First-principles data

Q: What does TASK on r2SCAN geometries give for GaSb (F-43m) with Si on 6.25% of the Ga sites (1.1×10²¹ cm⁻³) (periodic array of neutral dopants, at the undoped r2SCAN+rVV10 lattice, no spin-orbit coupling) (remark: the same calculation in HSE06 missed its lab check; the sampled k-points may miss some valleys)?
A: The Fermi level position with respect to the valence band edge (EF − Ev) is 1.511 eV, the blue shift of the absorption edge is 0.696 eV, the electron optical effective mass is 0.205 m_0 and the unscreened plasma frequency is 2.72 eV.

Task: estimate the LAK on r2SCAN geometries result for In2O3:Te (Ia-3, [Te] = 9.5×10²⁰ cm⁻³, 3.12% of In sites) (periodically repeated neutral dopants, site with 6 O neighbors and point symmetry 3, r2SCAN lattice constants of the pristine host, no SOC) (remark: the same calculation in HSE06 missed its lab check; another form is close in energy, and other methods may prefer it).
Answer: Fermi level position with respect to the valence band edge (EF − Ev) 3.210 eV, blue shift of the absorption edge 1.309 eV, electron optical effective mass 0.436 m_0 and unscreened plasma frequency 1.74 eV

Q: What does r²SCAN give for heavily sulfur-doped 3C-SiC (F-43m, doping concentration 1.5×10²¹ cm⁻³, 3.12% C-site substitution) (periodic neutral impurities, r2SCAN lattice of the undoped host, spin-orbit coupling neglected) (remark: the same calculation in HSE06 missed its lab check; the Fermi level is uncertain)?
A: The Fermi level position with respect to the valence band edge (EF − Ev) is 2.460 eV.

Q: What does TASK on r2SCAN geometries give for Si-doped cubic BN (F-43m) with 6.25% of the B sites substituted (5.3×10²¹ cm⁻³) (periodic neutral impurities, r2SCAN lattice of the undoped host, spin-orbit coupling neglected) (remark: the same calculation in HSE06 missed its lab check; the Fermi level is uncertain)?
A: The Fermi level position with respect to the valence band edge (EF − Ev) is 6.314 eV.

Task: estimate the HSE06 on r2SCAN geometries result for InSb (F-43m) with S on 3.12% of the Sb sites (4.5×10²⁰ cm⁻³) (periodic array of neutral dopants, at the undoped r2SCAN+rVV10 lattice, no spin-orbit coupling) (remark: this method missed its lab check; the Fermi level is uncertain; the sampled k-points may miss some valleys).
Answer: Fermi level position with respect to the valence band edge (EF − Ev) 1.260 eV and blue shift of the absorption edge 1.010 eV

Task: estimate the r²SCAN result for anatase TiO2 (I41/amd) with Ta/(Ta+Ti) = 6.25% (1.8×10²¹ cm⁻³) (periodic neutral impurities, r2SCAN lattice of the undoped host, spin-orbit coupling neglected) (remark: the same calculation in HSE06 missed its lab check).
Answer: Fermi level position with respect to the valence band edge (EF − Ev) 3.147 eV, electron optical effective mass 1.10 m_0 and unscreened plasma frequency 1.51 eV

Q: What does r²SCAN give for Zn2SnO4 (P4122) with 12.5% of the Sn sites occupied by W (1.5×10²¹ cm⁻³) (periodic neutral impurities, r2SCAN lattice of the undoped host, spin-orbit coupling neglected) (remark: the same calculation in HSE06 missed its lab check; dopant states pin the Fermi level, so the carrier count is an estimate)?
A: The Fermi level position with respect to the valence band edge (EF − Ev) is 2.708 eV and the blue shift of the absorption edge is 0.696 eV.

Task: estimate the LAK on r2SCAN geometries result for α-phase Ga2O3 (R-3c) where Zr occupies 1.56% of the Ga sites, dopant density 6.5 × 10²⁰ cm⁻³ (periodic neutral impurities, r2SCAN lattice of the undoped host, spin-orbit coupling neglected) (remark: the same calculation in HSE06 missed its lab check).
Answer: Fermi level position with respect to the valence band edge (EF − Ev) 4.742 eV, electron optical effective mass 0.383 m_0 and unscreened plasma frequency 1.53 eV

Q: What does LAK on r2SCAN geometries give for F-43m CdTe containing 2.3×10²⁰ cm⁻³ of Al_Cd defects (1.56% of Cd sites) (periodic impurity array (q = 0), undoped r2SCAN+rVV10 latt. params., w/o SOC) (remark: the same calculation in HSE06 missed its lab check)?
A: The Fermi level position with respect to the valence band edge (EF − Ev) is 2.119 eV, the blue shift of the absorption edge is 0.781 eV, the electron optical effective mass is 0.279 m_0 and the unscreened plasma frequency is 1.06 eV.

Q: What does TASK on r2SCAN geometries give for Ta-substituted cubic SrTiO3 (Pm-3m) ([Ta] = 6.2×10²⁰ cm⁻³, 3.7% of Ti sites) (periodic neutral impurities, r2SCAN lattice of the undoped host, spin-orbit coupling neglected) (remark: the same calculation in HSE06 missed its lab check; forms that distort the whole host were lower)?
A: The Fermi level position with respect to the valence band edge (EF − Ev) is 2.899 eV, the electron optical effective mass is 0.739 m_0 and the unscreened plasma frequency is 1.08 eV.

Q: What does LAK on r2SCAN geometries give for InGaZnO4 (R3m) with As on 11.1% of the Zn sites (1.4×10²¹ cm⁻³) (crystal with Ga and Zn in separate layers, periodic array of neutral dopants, at the undoped r2SCAN lattice, site symmetry 1, no spin-orbit coupling) (remark: the same calculation in HSE06 missed its lab check; another form is close in energy, and other methods may prefer it)?
A: The Fermi level position with respect to the valence band edge (EF − Ev) is 3.302 eV, the blue shift of the absorption edge is 1.334 eV, the electron optical effective mass is 0.497 m_0 and the unscreened plasma frequency is 1.94 eV.

Q: What does r²SCAN give for iodine-doped SnO2 (space group P42/mnm) with 3.12% of the oxygen substituted (1.7×10²¹ dopant atoms/cm³) (dopants neutral and periodically arranged, cell fixed at undoped r2SCAN, Wyckoff site symmetry m, no SOC) (remark: the same calculation in HSE06 missed its lab check; the host is distorted throughout the cell; another form is close in energy, and other methods may prefer it; the Fermi level is uncertain)?
A: The Fermi level position with respect to the valence band edge (EF − Ev) is 3.553 eV and the blue shift of the absorption edge is 2.003 eV.

Q: What does r²SCAN give for the P63mc phase of ZnO incorporating 2.6×10²¹ Bi atoms per cm³ in place of 6.25% of its Zn atoms (periodic neutral impurities, r2SCAN lattice of the undoped host, spin-orbit coupling neglected) (remark: the same calculation in HSE06 missed its lab check; the Fermi level is uncertain)?
A: The Fermi level position with respect to the valence band edge (EF − Ev) is 2.846 eV and the blue shift of the absorption edge is 1.843 eV.

Task: estimate the r²SCAN result for α-Ga2O3 (R-3c) with F on 1.04% of the O sites (6.5×10²⁰ cm⁻³) (periodic array of neutral dopants, at the undoped r2SCAN lattice, no spin-orbit coupling) (remark: the same calculation in HSE06 missed its lab check).
Answer: Fermi level position with respect to the valence band edge (EF − Ev) 4.358 eV, electron optical effective mass 0.374 m_0 and unscreened plasma frequency 1.55 eV